Computed values

Task: estimate the ωB97X-D3(BJ) result for the gas-phase ligand exchange WH2Cp2 + Al(C2H5)3 → WH(C2H5)Cp2 + AlH(C2H5)2.
Answer: R_W–H (reacting bond in reactant 1) 1.70 Å, Mayer bond index for the W-H bond that reacts in the first reactant 0.90, Hirshfeld charge of W in the first reactant 0.17 e, R_Al–C (reacting bond in reactant 2) 1.96 Å, Mayer bond order in reactant 2 of the Al–C bond involved in the reaction 1.03 and Hirshfeld charge on Al in the second reactant 0.57 e

Q: What does ωB97X-D3(BJ) give for the reaction of WHF5 with H2 to form WH2F4 and HF in the gas phase?
A: The W-H distance (new bond, first product) is 1.67 Å, the W–H Mayer bond order in the first product (new bond) is 0.94, the charge on W in the first product from Hirshfeld population analysis is 0.83 e, the distance between the newly bonded H and F atoms in the second product is 0.93 Å and the second-product Mayer bond order for the newly created H–F bond is 0.97.

Q: What does ωB97X-D3(BJ) give for the transition state of the gas-phase abstraction WH2Cp2 + CF3 → WHCp2 + CHF3 (doublet path)?
A: The bond-breaking W···H distance is 1.72 Å, the breaking-bond W-H MBO is 0.81, the r(C–H) for the bond being formed is 2.12 Å and the MBO(C···H) for the bond being formed is 0.10.